formula  case  method  remark  result
H_i near the interface between amorphous SiO2 and β-Ga2O3(-201)  5.2 Å into the β-Ga2O3 from interface 2, bonded to 1 O at charge +1, bonded to 2 Ga at charge -1  HSE06 hybrid DFT  one site in one model; one charge is only metastable; the H stays a proton, with its electrons on the stack's own atoms; this method missed its lab check  defect transition energy (+1/0) measured upward from the top of the β-Ga2O3 valence band 4.60 eV; transition level below conduction band of β-Ga2O3 (+1/0) -0.41 eV; (+1/0) charge transition level above the VBM of amorphous SiO2 5.00 eV; E_CBM(a-SiO2) − ε(+1/0) 2.47 eV
C on O's site near the interface of amorphous Al2O3 on β-Ga2O3(-201)  at a depth of 0.8 Å inside the β-Ga2O3, measured from interface 1  r2SCAN meta-GGA  one site in one model; includes a wider rearrangement of the stack; the same calculation in HSE06 missed its lab check  defect transition energy (+4/0) measured upward from the top of the β-Ga2O3 valence band 1.93 eV